t-phase ZrO<sub>2</sub> (P42/nmc) doped with 12.5% Al (cation-site basis) and 6.25% F (anion-site basis), σ = 0, single SQS configuration, Zr<sub>28</sub>Al<sub>4</sub>O<sub>60</sub>F<sub>4</sub> / DFT-PBEsol (remark: the same calculation in r2SCAN+rVV10 missed its lab check; the tetragonal cell is distorted, and is tetragonal only on average) / ⟨ε^S⟩, static relative permittivity: 39.2 / lowest principal clamped static permittivity ε^S: 19.7 / intermediate principal value of the clamped static dielectric tensor: 43.9 / largest eigenvalue of the static dielectric tensor at fixed strain: 54.0
α-aluminum oxide, Co at the Al position, charge q = 0, n<sub>def</sub> = 1×10²⁰ cm⁻³ / PBEsol (partly with r2SCAN force constants) + T-matrix and Boltzmann transport (remark: the same calculation in r2SCAN missed its lab check) / average inverse relaxation time for phonon-defect scattering at 2 THz (force-constant change ΔK only): 0.065 ns⁻¹ / average inverse relaxation time for phonon-defect scattering at 3 THz (force-constant change ΔK only): 0.35 ns⁻¹ / average inverse relaxation time for phonon-defect scattering at 4 THz (force-constant change ΔK only): 1.2 ns⁻¹ / average inverse relaxation time for phonon-defect scattering at 6 THz (force-constant change ΔK only): 6.8 ns⁻¹ / average inverse relaxation time for phonon-defect scattering at 8 THz (force-constant change ΔK only): 18 ns⁻¹ / average inverse relaxation time for phonon-defect scattering at 12 THz (force-constant change ΔK only): 44 ns⁻¹
monoclinic hafnia (P2<sub>1</sub>/c), As at the Hf position, -1 charge state, 1 × 10²⁰ defects per cm³, at 300 K within the relaxation time approximation, excluding scattering by free carriers / HSE06 (partly with r2SCAN force constants) + T-matrix and Boltzmann transport (remark: the same calculation in r2SCAN missed its lab check on dopants that give free carriers; the defect's scattering is probably a little low; the host's anharmonic force constants fit less well than usual) / phonon frequency at 50% thermal conductivity accumulation: 2.2 THz / phonon MFP Λ at κ<sub>cum</sub>/κ<sub>L</sub> = 50%: 41 nm
ZrSiO4 (I41/amd), vacancy of Zr, charge -3, spin 1/2, about Cs symmetry, nucleus: Si with 4 O at 1.58 to 1.66 Å, 3.24 Å from the atom with the most spin / PBEsol on HSE06 geometries (remark: this charge is never the stable one; the state is in doubt; the isotropic part lacks core polarization) / isotropic hyperfine constant a(²⁹Si): 4.28 MHz / anisotropic part b of the silicon-29 hyperfine interaction (where A∥ = a + 2b): -0.17 MHz
reaction Co(SiH<sub>3</sub>)(CO)(g) + e⁻ → Co(CO)(g) + SiH<sub>3</sub>⁻(g) / B2GP-PLYP-D3(BJ)//ωB97X-D3(BJ) (remark: not checked against measurements) / thermodynamic threshold (T = 0 K): 1.67 eV
β-silicon nitride, interstitial Be atom, at the global minimum of its migration energy profile / DFT-PBEsol (remark: a rival form or path lies close; not checked against measurements) / algebraically smallest eigenvalue of P<sub>ij</sub>, the elastic dipole tensor, in the +2 charge state with E<sub>F</sub> at the valence-band edge (positive if the crystal expands): 2.8 eV / intermediate principal value of the elastic dipole tensor (positive = expansive) for charge state +2, Fermi level at the VBM: 9.1 eV / largest elastic dipole eigenvalue at charge +2, Fermi energy at the valence-band maximum (positive if the lattice expands): 9.7 eV
W (tungsten) (Im-3m), free-standing 0.67 nm thick (110) film, slab of 3 atomic layers, ordered N adlayer (7 atoms/nm²) on the top surface / DFT-r2SCAN / relaxed d_1,2 (top layer = 1): 2.244 Å / relaxed d_2,3 (top layer = 1): 2.167 Å
Cu(111) (clean surface), reaction HfI4 → HfI3* + I* at a full inhibitor layer of 3-hexyne (bound by hexyne → C6H9* + ½ H2; 2.7 per nm²), less one molecule per cell,, cell footprint 1.48 nm² / optB88-vdW//r2SCAN+rVV10 (remark: not checked against measurements; the inhibitors move aside, over an unknown barrier) / apparent activation energy relative to the separated reactants: -2.16 eV / E<sub>a</sub> from the adsorbed state: 0.05 eV / inhibitor-induced shift in transition-state energy (inhibited minus uninhibited surface, each at its best site): -0.20 eV / reaction energy to the adsorbed products, relative to the separated reactants: -2.48 eV